First-principles data

- Pt (111), bare, reaction Ru(chd)(CO)3 → C9H7O3Ru* + H* (by C-H scission; Ru(chd)(CO)3 = tricarbonyl(1,3-cyclohexadiene)ruthenium), 1.07 nm² cell: optB88-vdW//r²SCAN+rVV10 (remark: not checked against measurements; its electronic state is in doubt; other bonds change too) reaction energy before product desorption, relative to the separated reactants, with the surface annealed -2.71 eV
- polar Pca2₁ phase of Hf0.5Zr0.5O2 with 6.25 cat.% Ce, (001) film at +2% biaxial strain, one quasi-random Hf15Zr15Ce2O64 cell: r²SCAN+rVV10 (remark: not checked against measurements) a-axis lattice constant 5.376 Å, b-axis length 5.168 Å, c 5.032 Å
- amorphous SiO2 with a surface Si-CH3 density of 4.1 nm⁻², etch step (*O)3Si(CH3) + HF(g) + H2O(g) → (*O)2SiF(CH3) + *OH + H2O(g) (HF breaking the Si-O back bond, with H2O as the proton's relay), at the Si that starts bonded to O at 1.61, O at 1.64, O at 1.66 and C at 1.84 Å, whose 1.66 Å bond breaks, 1.45 nm² cell: rev-vdW-DF2//r²SCAN+rVV10 (remark: r2SCAN+rVV10 missed its lab check on barriers; may include the release of crowding strain; one patch of a glass that a learned potential made; one site of one small amorphous model) E_act (adsorbed reactants → TS) 0.96 eV, E(TS) − E(separated reactants) -0.12 eV, reverse activation barrier with respect to the adsorbed final state 2.12 eV
- the reaction Rh(CH2CHCH2)(CH2CHCH)* → Rh(CH2CHCH2)* + CH2CHCH* on Rh(111): rev-vdW-DF2 (remark: the saddle has no imaginary mode on a rigid slab) r(Rh···C) of the scissile bond in the transition structure 3.12 Å, q_ads(TS), net Bader charge -0.15 e, zero-point energy contribution to the forward activation barrier -0.03 eV
- amorphous In-Zn oxide (In:Zn = 1:1), O atom (bonded to 2 In and 2 Zn; to 2 In and 1 Zn without the defect; 2.86 Å from the defect) at interstitial H (charge -1; as H on metal; nearest metals In at 2.0 Å, In at 2.0 Å, Zn at 2.8 Å, In at 2.9 Å and In at 3.8 Å): HSE06 on r²SCAN geometries (remark: such values missed their lab check; a learned potential made the glass; usually not the lowest form at this charge) oxygen-17 quadrupolar coupling C_Q 3.75 MHz
- clean Ge(001)-(2×1) under −3.0% biaxial strain, reaction BH3(g) → BH2* + H* (dissociative adsorption) at the two atoms of one dimer (bare Ge and bare Ge), 2.41 nm² cell: r²SCAN+rVV10 (remark: this method missed its lab check on barriers) barrier height referenced to the adsorbed state 0.13 eV, apparent activation energy (TS relative to the separated reactants) -1.31 eV
- amorphous oxide of In and Ga in the atomic ratio 1:1, Ga atom (bonded to 4 O at 1.81 to 1.86 Å) (the higher in coupling of 2 such), defect-free, quenched sample 2: HSE06 on r²SCAN geometries (remark: such values missed their lab check; a learned potential made the glass) C_Q (e²qQ/h) of ⁷¹Ga 11.7 MHz
- cassiterite (SnO2), palladium interstitial defect (Pd_i), with the pure elements as reservoirs: rev-vdW-DF2 with HSE06 band edges (remark: a lower state may be missing; not checked against measurements) formation energy with the Fermi level at midgap 2.46 eV, preferred defect charge q with the electron chemical potential at mid-gap 2 e
- gas-phase reaction La(NEtMe)3 → LaH(NEtMe)2 + MeN=CHMe: transition-state theory on CCSD(T)//PBE0-D3(BJ) (remark: not checked against measurements; the saddle lies below the separated products) log10 of the high-pressure-limit unimolecular rate constant k∞ in s⁻¹ at 200 °C 0.9, log10 of the high-pressure-limit unimolecular rate constant k∞ in s⁻¹ at 300 °C 4.3, log10 of the high-pressure-limit unimolecular rate constant k∞ in s⁻¹ at 400 °C 6.1
- bare (110)-oriented tantalum surface, ordered monolayer of the phosphonic acid C4H11O3P (R-PO(OH)2 → RPO3H* + ½ H2, R = butyl), 5.21 molecules per nm², 2 per cell: r²SCAN+rVV10 on rev-vdW-DF2 geometries (remark: not checked against measurements) bare-surface work function Φ0 5.00 eV
- Ru (0001), bare, reaction Ru(tmm)(CO)3 → C7H5O3Ru* + H* (by C-H scission; Ru(tmm)(CO)3 = tricarbonyl(trimethylenemethane)ruthenium) at a full inhibitor layer of N,N-dimethylaniline (bound by PhNMe2 → C8H10N* + ½ H2; 1.9 per nm²), 1.57 nm² cell, gas at 10 Pa: transition-state theory on r²SCAN+rVV10 (remark: not checked against measurements; the inhibitors move aside, over an unknown barrier; with estimated vibrations) log₁₀ of the Arrhenius prefactor for the surface reaction starting from the adsorbed state, in s⁻¹, at 250 °C 12.5, log10 of the first-order rate constant for reaction of the adsorbed species, in s⁻¹, at 250 °C -2.9
- the reaction Ti(HI)N* → TiN* + HI* on N/Ti-terminated TiN(100): harmonic transition-state theory on RPBE//rev-vdW-DF2 200 °C forward rate constant, log10(k/s⁻¹) 7.8, 300 °C forward rate constant, log10(k/s⁻¹) 8.8, 400 °C forward rate constant, log10(k/s⁻¹) 9.4, log₁₀(k_−1/s⁻¹), reverse step, per site with θ = 1 for each reacting adsorbate, T = 300 °C 13.0
- Mo (110), bare, reaction SiH3(NiPr2) → SiH2(NiPr2)* + H* (SiH3(NiPr2) = (diisopropylamino)silane) at a full inhibitor layer of (dimethylamino)trimethylsilane (bound by SiMe3(NMe2) → SiC5H14N* + ½ H2; 2.0 per nm²), 1.54 nm² cell, gas at 10 Pa: transition-state theory on optB88-vdW//r²SCAN+rVV10 (remark: not checked against measurements; an upper limit; its electronic state is in doubt; other bonds change too; the inhibitors move aside, over an unknown barrier; with estimated vibrations) lg(r_net / s⁻¹) per site, competing pathways excluded, T = 150 °C 4.3, lg(r_net / s⁻¹) per site, competing pathways excluded, T = 250 °C 4.3, lg(r_net / s⁻¹) per site, competing pathways excluded, T = 350 °C 4.3
- a-InGaZnO (In:Ga:Zn = 4:2:3), In atom (bonded to 6 O at 2.12 to 2.23 Å), defect-free, quenched sample 5: LAK on r²SCAN geometries (remark: such values missed their lab check, which had only other elements; a learned potential made the glass) ¹¹⁵In quadrupole coupling C_Q (eQV_zz/h) -112 MHz
- cubic AuAl2 (space group Fm-3m), nitrogen interstitial defect (N_i), most stable site, N taken from N2 gas: r²SCAN+rVV10 on rescaled r²SCAN geometries (remark: not checked against measurements) solution energy E_sol excluding zero-point energy 1.26 eV, E_sol incl. r2SCAN ZPE 1.26 eV
- adsorbed RuHCl3 on Al-terminated RuAl(100): RPBE//rev-vdW-DF2 (remark: the same calculation in rev-vdW-DF2 missed its lab check) E_form (ref. Ru(s), HCl(g), H2(g)) -3.38 eV
- single F atom inserted into amorphous Ta36Si14N50, mean over cells, without zero-point energy: r2SCAN (remark: not checked against measurements; a cell of the glass isn't fully settled; for H in metallic glasses such barriers are mostly above the measured ones; a learned potential made the glass) per-atom activation energy of the permeation coefficient with F2 gas as the reference state -1.36 eV, diffusion activation energy 2.73 eV
- coherent rutile TiO2/HfO2 multilayer with periodic (110) stacking, 2 and 1 cation planes in turn, stress-free, space group P-1, the ideal rutile cell's axes a ≤ b: PBEsol on r²SCAN+rVV10 geometries (remark: not checked against measurements; the rutile cell can't hold a distortion that may lower it) mean Born dynamical charge of oxygen in the a direction -2.76 e, mean Born effective charge Z*bb of O -2.74 e, average Born effective charge of O along the c axis -3.37 e
- diamond (C), sulfur interstitial migration, path: the lowest for long-range travel, charge 0: HSE06 migration energy ΔEm 3.91 eV
- reaction of AlI* with H* forming Al* and HI* on Al/Ir-terminated IrAl(110): harmonic transition-state theory on rev-vdW-DF2 (remark: this method missed its lab check on barriers; probably too high; only an estimate, as no saddle converged) lg(kf/s⁻¹) at 200 °C, site-normalised, unit coverages -12.7, lg(kf/s⁻¹) at 300 °C, site-normalised, unit coverages -8.1, lg(kf/s⁻¹) at 400 °C, site-normalised, unit coverages -4.8, log₁₀(k_−1/s⁻¹), reverse step, per site with θ = 1 for each reacting adsorbate, T = 300 °C 9.6
- gas-phase dissociation InMe(NMe2)2⁺ → In(NMe2)2⁺ + CH3: ωB97M-V//ωB97X-D3(BJ) (remark: not checked against measurements; a ground state's spin is unsure) energy change on dissociation at 0 K 2.14 eV
- WSi2, step running along the [1-11] direction on the (110) facet, C11b structure, unreconstructed, one layer high, from the vicinal (2 1 -1) surface with terraces 5.9 Å wide, second lowest-energy edge termination in PBEsol at midway chemical potentials, whose least coordinated atom is Si with 5 neighbours, with 1 more Si atom per period than the crystal and its terraces would have: r²SCAN+rVV10 on rescaled PBEsol geometries (remark: such dipoles came out smaller than the few measured ones) step dipole moment per repeat unit (positive when it reduces the work function) -0.667 D
- InGaZnO4 with an amorphous structure, O atom (bonded to 2 In, 1 Ga and 1 Zn; 2.99 Å from the defect) at an O vacancy holding one H (charge -1; as H on metal; the missing O was bonded to 1 In, 1 Ga and 1 Zn; nearest metals Ga at 1.4 Å, In at 1.7 Å, Zn at 2.2 Å, Zn at 3.3 Å and In at 3.5 Å): r2SCAN (remark: such values missed their lab check; a learned potential made the glass; metals trap two of the electrons, and in HSE06 such forms are almost never as stable as charge +1) oxygen-17 quadrupolar coupling C_Q -1.38 MHz, asymmetry parameter of the nuclear quadrupole interaction 0.38
- 4H-SiC(0001), with one OH on each top Si atom, ordered monolayer of the aminosilane C22H49NSi (O-H* + R-SiMe2(NMe2) → O-SiMe2R* + HNMe2, R = octadecyl), 3.05 molecules per nm², 1 per cell: rev-vdW-DF2 (remark: this kind of calculation missed its lab check; on the hexagonally stacked one of this polytype's two terraces; such tilts were far too large) off-normal tilt of the molecular chains 53 °